{"formula": "Cs2NiF4", "sg": "I4/mmm", "xc": "PBE+U", "highest spin moment of any atom [μB]": 1.830}